[rev-vdW-DF2] 3-monolayer-thick WS₂ film stacked as AbA CaC AbA, anion positions in capital letters, lowest atomic plane first (remark: not checked against measurements): van der Waals gap between the facing atomic planes of layers 1 and 2 from the bottom = 3.051 Å, van der Waals gap between the facing atomic planes of layers 2 and 3 from the bottom = 3.051 Å
[optB86b-vdW] WSe₂(bottom)/MoSe₂(middle)/WSe₂(top) trilayer in AbA CaC AbA registry, anion positions in capital letters, lowest plane first, strained to remove the lattice mismatch (remark: not checked against measurements): van der Waals gap between the facing atomic planes of layers 1 and 2 from the bottom = 3.187 Å, van der Waals gap between the facing atomic planes of layers 2 and 3 from the bottom = 3.187 Å
[optB86b-vdW] a 5-layer stack of MoS2 in AbA BaB AcA CbC BcB stacking, sites lettered from the bottom, anions in capitals (remark: not checked against measurements): van der Waals gap between the facing atomic planes of layers 1 and 2 from the bottom = 3.060 Å, van der Waals gap between the facing atomic planes of layers 2 and 3 from the bottom = 3.038 Å, van der Waals gap between the facing atomic planes of layers 3 and 4 from the bottom = 3.037 Å, van der Waals gap between the facing atomic planes of layers 4 and 5 from the bottom = 3.059 Å
[r²SCAN+rVV10] 5-layer stack of BN in Ab Ba Cb Ba Ab stacking, anion positions in capital letters, lowest atomic plane first: van der Waals gap between the facing atomic planes of layers 1 and 2 from the bottom = 3.289 Å, van der Waals gap between the facing atomic planes of layers 2 and 3 from the bottom = 3.262 Å, van der Waals gap between the facing atomic planes of layers 3 and 4 from the bottom = 3.262 Å, van der Waals gap between the facing atomic planes of layers 4 and 5 from the bottom = 3.289 Å
[r²SCAN+rVV10] 4-layer stack of H-MoTe2 in AbA CaC AcA CaC stacking, anion positions in capital letters, lowest atomic plane first: van der Waals gap between the facing atomic planes of layers 1 and 2 from the bottom = 3.570 Å, van der Waals gap between the facing atomic planes of layers 2 and 3 from the bottom = 3.526 Å, van der Waals gap between the facing atomic planes of layers 3 and 4 from the bottom = 3.530 Å
[DFT-LDA] 4-layer WSe₂ with mixed 3R/2H stacking (AbA BcB CbC AcA), anion positions in capital letters, lowest atomic plane first (remark: not checked against measurements): van der Waals gap between the facing atomic planes of layers 1 and 2 from the bottom = 3.082 Å, van der Waals gap between the facing atomic planes of layers 2 and 3 from the bottom = 3.070 Å, van der Waals gap between the facing atomic planes of layers 3 and 4 from the bottom = 3.082 Å
[rev-vdW-DF2] 4-layer stack of InSe in AbbA BccB CaaC AccA stacking, anion positions in capital letters, lowest atomic plane first (remark: not checked against measurements): van der Waals gap between the facing atomic planes of layers 1 and 2 from the bottom = 3.009 Å, van der Waals gap between the facing atomic planes of layers 2 and 3 from the bottom = 3.004 Å, van der Waals gap between the facing atomic planes of layers 3 and 4 from the bottom = 3.080 Å
[DFT-LDA] MoSe₂ (4 layers, stacked AbA BcB AbA BaB), anion positions in capital letters, lowest atomic plane first (remark: not checked against measurements): van der Waals gap between the facing atomic planes of layers 1 and 2 from the bottom = 3.041 Å, van der Waals gap between the facing atomic planes of layers 2 and 3 from the bottom = 3.048 Å, van der Waals gap between the facing atomic planes of layers 3 and 4 from the bottom = 3.047 Å